Simulation summary

crystal; space group; theory; average volume per atom [Å3/atom]
LaNi2Ge2; I4/mmm; WC; 17